Within r²SCAN, B1 Ga1 P2 (space group R3m, rhombohedral) ((0001) biaxial strain, ε = +1%) is found to have a lowest optical phonon frequency at Γ (imaginary shown as negative) of 140.2 cm^-1, a direction-averaged lattice contribution to the thermal conductivity at 300 K of 42.60 W/(m·K), a lattice thermal conductivity perpendicular to the c axis at 300 K of 42.58 W/(m·K), a κ_ph ∥ c at 300 K of 42.64 W/(m·K) and an average lattice thermal conductivity of the isotopically pure crystal at 300 K of 45.87 W/(m·K).
Within HSE, Al2 Au2 Ti1 Zr1 (space group C2/m, monoclinic) is found to have a calculated band-gap energy of 0.00 eV.
La2 Pt1 Sn3 (space group Imm2, orthorhombic) was studied in BLYP (remark: doubtful: it includes the strain energy of another functional's geometry), where its formation energy from the elements equals -0.60 eV per atom.
InSH (space group P-6m2) was studied in WC, where its density of electronic states g(E) within roughly 0.2 eV on either side of the Fermi level equals 0.309 states/eV per atom and its average v_F equals 5.419 10⁵ m/s.